Q: What does r2SCAN+rVV10 give for hexagonal Ti5ZnSb3 (P63/mcm, #193)?
A: The mean energy of a set of vacancies is 1.24 eV.

Task: estimate the DFT-LDA result for orthorhombic Sc2Ti3Si4 (Pnma, #62).
Answer: mean energy of a set of vacancies 2.55 eV

Q: What does r2SCAN meta-GGA give for monoclinic Fe3Al4 (C2/m, #12)?
A: The mean energy of a set of vacancies is 1.59 eV.

Q: What does r2SCAN meta-GGA give for orthorhombic TiAlSi (Fdd2, #43)?
A: The mean energy of a set of vacancies is 1.98 eV.

Q: What does r2SCAN meta-GGA give for Mg2IrSi (P63/mmc)?
A: The mean energy of a set of vacancies is 1.84 eV.

Q: What does r2SCAN meta-GGA give for tetragonal VNi (P4/mmm, #123)?
A: The mean energy of a set of vacancies is 2.32 eV.

Q: What does r2SCAN+rVV10 give for cubic PdBi2 (Pa-3, #205)?
A: The mean energy of a set of vacancies is 1.53 eV.

Q: What does r2SCAN meta-GGA give for LaNiSi2 (Cmcm)?
A: The mean energy of a set of vacancies is 1.77 eV.

Task: estimate the r2SCAN meta-GGA result for tetragonal BaMg2Si2 (I4/mmm, #139).
Answer: mean energy of a set of vacancies 1.27 eV

Task: estimate the r2SCAN meta-GGA result for rhombohedral Ti3Mo2Ru2 (R-3m, #166).
Answer: mean energy of a set of vacancies 2.99 eV

Q: What does r2SCAN meta-GGA give for Zr4V4Ge3Si (Pm)?
A: The mean energy of a set of vacancies is 2.75 eV.

Q: What does r2SCAN meta-GGA give for tetragonal V5Ni2Ru (P4/mmm, #123)?
A: The mean energy of a set of vacancies is 1.99 eV.

Q: What does r2SCAN meta-GGA give for rhombohedral Ti3Co4Cu (R-3m, #166)?
A: The mean energy of a set of vacancies is 1.34 eV.

Q: What does r2SCAN meta-GGA give for FeB-type YNi (Pnma)?
A: The mean energy of a set of vacancies is 1.67 eV.

Q: What does r2SCAN meta-GGA give for triclinic Ru5ZnAl7 (P-1, #2)?
A: The mean energy of a set of vacancies is 0.31 eV.

Q: What does r2SCAN meta-GGA give for Sc2ZrGe3 (Cmcm)?
A: The mean energy of a set of vacancies is 1.89 eV.